Calculated properties

We ran r2SCAN meta-GGA on Sc3CrC4 (Immm, orthorhombic) and found that its G is 135 GPa, its E-modulus is 321 GPa, its negative ratio of transverse to axial strain is 0.19, its crystallographic density Dx is 4.22 g/cm3, its bulk modulus of elasticity is 172 GPa and its universal elastic anisotropy (AU) is 0.09.
When Sc5Zr (Amm2, orthorhombic) is calculated with r2SCAN meta-GGA, the G is 36.2 GPa, the E-modulus is 90.9 GPa, the negative ratio of transverse to axial strain is 0.25, the crystallographic density Dx is 3.57 g/cm3, the bulk modulus of elasticity is 61.5 GPa and the universal elastic anisotropy (AU) is 0.04.
We ran r2SCAN meta-GGA on YPt2In5 (Immm, orthorhombic) and found that its G is 31.7 GPa, its E-modulus is 85.7 GPa, its negative ratio of transverse to axial strain is 0.35, its crystallographic density Dx is 9.84 g/cm3, its bulk modulus of elasticity is 94.8 GPa and its universal elastic anisotropy (AU) is 0.18.
We ran r2SCAN meta-GGA on Sc2PdAl3 (R-3m, rhombohedral) and found that its G is 71.2 GPa, its E-modulus is 176 GPa, its negative ratio of transverse to axial strain is 0.23, its crystallographic density Dx is 4.40 g/cm3, its bulk modulus of elasticity is 110 GPa and its universal elastic anisotropy (AU) is 0.03.